Computed values

MoIr3Co2 in P-6m2; PET-OMat-S (machine-learned potential); lowest optical phonon at the zone centre (negative if imaginary) 61.85 cm⁻¹
orthorhombic Ta₂W₆NbCr in Amm2; MACE-MPA-0 (machine-learned potential); lowest optical phonon at the zone centre (negative if imaginary) 70.21 cm⁻¹
monoclinic Sr₂GeO₂S₂ in C2/m; MACE-MPA-0 (machine-learned potential); lowest optical phonon at the zone centre (negative if imaginary) -106.7 cm⁻¹
orthorhombic WIr₂Co in Ama2; MACE-MPA-0 (machine-learned potential); lowest optical phonon at the zone centre (negative if imaginary) 90.28 cm⁻¹
monoclinic Sr₂CdO₂I₂ in C2/m; LDA; lowest optical phonon at the zone centre (negative if imaginary) 60.85 cm⁻¹
monoclinic SnAg₂SbBi₂ in Cm; GGA-PBEsol; lowest optical phonon at the zone centre (negative if imaginary) 38.26 cm⁻¹
TaNb4VC3 in Cm; SevenNet-0 (machine-learned potential); lowest optical phonon at the zone centre (negative if imaginary) 111.6 cm⁻¹
rhombohedral CB₄Cl₆O in R3m; optB88-vdW; lowest optical phonon at the zone centre (negative if imaginary) 34.59 cm⁻¹
cubic scandium fluoride in Pm-3m, ε_[110] = -3%, uniaxial; GGA-PBEsol; lowest optical phonon at the zone centre (negative if imaginary) 103.7 cm⁻¹; mean electronic relative permittivity 2.257; long-wavelength refractive index (mean over directions) 1.502; vs expt.: unstrained ScF3 (Pm-3m): refractive index 1.401 (at 589 nm)
orthorhombic Fe₂PtPdNi₄ in Pmm2; EAM (force field); lowest optical phonon at the zone centre (negative if imaginary) 104.0 cm⁻¹
orthorhombic Fe₅Ga in Cmmm; MACE-MPA-0 (machine-learned potential); lowest optical phonon at the zone centre (negative if imaginary) 108.6 cm⁻¹
orthorhombic pentacopper silicide in Amm2; PET-MAD-S 1.6 (machine-learned potential); lowest optical phonon at the zone centre (negative if imaginary) 92.80 cm⁻¹
orthorhombic titanium orthosilicate in Pmmm, biaxial ε∥ = -1%, (001) plane; GGA-PBEsol; lowest optical phonon at the zone centre (negative if imaginary) -72.85 cm⁻¹
C18H16N2O4 in P-1, at 4.5 GPa; r²SCAN+D3(BJ); lowest optical phonon at the zone centre (negative if imaginary) 79.71 cm⁻¹
orthorhombic KNaTa₂O₆ in Amm2, biaxial ε∥ = +1.5%, (100) plane; GGA-PBEsol; lowest optical phonon at the zone centre (negative if imaginary) 70.23 cm⁻¹; mean electronic relative permittivity 5.141; long-wavelength refractive index (mean over directions) 2.267
Ti3V3MoCo in R-3; GGA-PBEsol; lowest optical phonon at the zone centre (negative if imaginary) 126.3 cm⁻¹
tetragonal Ni₂FeGaN in P4/mmm; PET-OMat-S (machine-learned potential); lowest optical phonon at the zone centre (negative if imaginary) 48.16 cm⁻¹
Fe3Co in P2/m; BEEF-vdW; lowest optical phonon at the zone centre (negative if imaginary) 166.8 cm⁻¹
monoclinic Y₂Cr₂CSi₂ in C2/m; PET-OMat-S (machine-learned potential); lowest optical phonon at the zone centre (negative if imaginary) 148.9 cm⁻¹
hexagonal Pd₂Sn in P6₃/mmc; PET-OMat-S (machine-learned potential); lowest optical phonon at the zone centre (negative if imaginary) 49.62 cm⁻¹
cubic Cr₃Pt in Pm-3m; GGA-PBEsol; lowest optical phonon at the zone centre (negative if imaginary) 144.0 cm⁻¹
trigonal Pt₂Al₃ in P-3m1; GGA-PBEsol; lowest optical phonon at the zone centre (negative if imaginary) 111.3 cm⁻¹
Co5Ga3 in Cmmm; PET-OMat-S (machine-learned potential); lowest optical phonon at the zone centre (negative if imaginary) 106.8 cm⁻¹
orthorhombic Cu₂ZnPbTe₄ in Aem2; MACE-MPA-0 (machine-learned potential); lowest optical phonon at the zone centre (negative if imaginary) 25.28 cm⁻¹